Computed values

- Hf3Ge2 in P4/mbm, Na_Ge, 1 out of 12: r2SCAN+SOC density of states within about 0.4 eV of the Fermi energy 0.652 states/eV per atom
- Sn3Ge2 in I-4m2, neutral Sn interstitial, 30-atom cell: GAM density of states within about 0.4 eV of the Fermi energy 0.131 states/eV per atom
- Hf2CoAu in P21/m: BEEF-vdW density of states within about 0.4 eV of the Fermi energy 0.629 states/eV per atom
- MnP-type tungsten phosphide in Pnma: r2SCAN-L density of states within about 0.4 eV of the Fermi energy 0.462 states/eV per atom
- CoPdNi10 in Imm2, neutral Ni vacancy (site 4 of 7), 36-atom cell: r2SCAN density of states within about 0.4 eV of the Fermi energy 1.263 states/eV per atom, DOS spin polarization near E_F -76.46 %, net spin magnetization integrated over the cell 28.13 μ_B, maximum site-projected spin moment 2.087 μ_B
- In3PdCa3Ge2 in P31m: r2SCAN+SOC (remark: doubtful: the k-mesh, or the interpolation on it, may be too coarse) density of states within about 0.4 eV of the Fermi energy 0.311 states/eV per atom
- C15 TaV2 in Fd-3m, Sb substituting for V, 1 in 16: r2SCAN+rVV10+SOC density of states within about 0.4 eV of the Fermi energy 0.865 states/eV per atom
- GaCo3Mn2 in P-3m1, neutral Co_Ga, 36-atom supercell: r2SCAN density of states within about 0.4 eV of the Fermi energy 0.757 states/eV per atom, DOS spin polarization near E_F 22.54 %, net spin magnetization integrated over the cell 55.53 μ_B, maximum site-projected spin moment 3.103 μ_B
- NiMgSi in I4/mmm, Ge_Si, 1 out of 10: HSE06 density of states within about 0.4 eV of the Fermi energy 0.335 states/eV per atom
- La2Pd3AuP4 in C222, Te substituting for P (site 2 of 3), 1 in 12: optPBE-vdW density of states within about 0.4 eV of the Fermi energy 0.391 states/eV per atom
- NiRh3Ca2 in R-3m, neutral H_i, 24-atom supercell: vdW-DF density of states within about 0.4 eV of the Fermi energy 0.862 states/eV per atom
- AlPt6Mg5 in Immm, Au_Pt (13-fold site), 1 out of 12: HSE06 density of states within about 0.4 eV of the Fermi energy 0.173 states/eV per atom
- PtNiCuAl3 in P3m1: HISS density of states within about 0.4 eV of the Fermi energy 0.201 states/eV per atom
- Co17Sb in P-6m2, far pair: r2SCAN density of states within about 0.4 eV of the Fermi energy 0.860 states/eV per atom, DOS spin polarization near E_F -67.14 %, maximum site-projected spin moment 1.918 μ_B, binding energy E_b of the defect pair (negative for attraction) 0.122 eV
- Ni4La2P3 in I-4m2, neutral La_i, 36-atom supercell: r2SCAN density of states within about 0.4 eV of the Fermi energy 0.358 states/eV per atom
- Th5Pb4 in P63/mcm: SCAN+rVV10 density of states within about 0.4 eV of the Fermi energy 0.784 states/eV per atom
- Pt3NbCa2Ge4 in C222, Si_Ge (site 3 of 3), 1 out of 12: r2SCAN density of states within about 0.4 eV of the Fermi energy 0.421 states/eV per atom
- MgPtAl5 in P4/mmm, neutral Al vacancy (12-fold site), 28-atom cell: r2SCAN density of states within about 0.4 eV of the Fermi energy 0.338 states/eV per atom
- In6ZrMg in P4/mmm, Ag_Mg, 1 out of 4: HSE06 density of states within about 0.4 eV of the Fermi energy 0.396 states/eV per atom
- ScLa3Sr3Se8 in R-3m, neutral V_Se (6-fold site), 30-atom supercell: PBEsol density of states within about 0.4 eV of the Fermi energy 0.424 states/eV per atom
- InFe2Ba3O9 in P-3m1: HSE06 density of states within about 0.4 eV of the Fermi energy 0.099 states/eV per atom, DOS spin polarization near E_F 94.32 %, maximum site-projected spin moment 3.427 μ_B
- Mo3Ge2Si4 in I4/mmm: AM05 density of states within about 0.4 eV of the Fermi energy 0.164 states/eV per atom
- SnSc8Ge3N2 in Amm2: HSE03 density of states within about 0.4 eV of the Fermi energy 0.599 states/eV per atom
- Cu2GeS3 in Cm, Pd substituting for Ge, 1 in 5: HISS density of states within about 0.4 eV of the Fermi energy 0.103 states/eV per atom
- PtTiTe4 in P-3m1: PBEsol density of states within about 0.4 eV of the Fermi energy 0.535 states/eV per atom
- Ti2WSiC4 in Pm, neutral Si_i, 32-atom supercell: r2SCAN density of states within about 0.4 eV of the Fermi energy 0.340 states/eV per atom
- Zn8Ag3La3 in C2/m, neutral V_La (site 2 of 2), 28-atom supercell: optPBE-vdW density of states within about 0.4 eV of the Fermi energy 0.593 states/eV per atom
- CoAgTe2 in R-3m: PBEsol density of states within about 0.4 eV of the Fermi energy 0.474 states/eV per atom
- In5Ti2 in P4/mbm, Zr_Ti, 25% Zr-doped: LDA density of states within about 0.4 eV of the Fermi energy 0.669 states/eV per atom
- Bi2SnY4 in I-42d, In_Sn, 1 out of 4: HSE06 density of states within about 0.4 eV of the Fermi energy 0.779 states/eV per atom
- FeV3Hf2 in R-3m, Zr_Hf, 1 out of 8: r2SCAN density of states within about 0.4 eV of the Fermi energy 0.989 states/eV per atom
- OsZrAs in P31m, neutral V_As (next to 3 Os and 6 Zr), 27-atom supercell: PBEsol density of states within about 0.4 eV of the Fermi energy 0.448 states/eV per atom